Simulation summary

Compound; Case; Theory; Remark; Segregation energy from the same sort of site in bulk Al3Sc (negative if bound) (most stable site) [eV]
Mn_Al substitution at the Σ5 (310)[001] STGB in Cu3Au-type Al3Sc; 0.95 solute atoms/nm²; RPBE; not checked against measurements; -1.10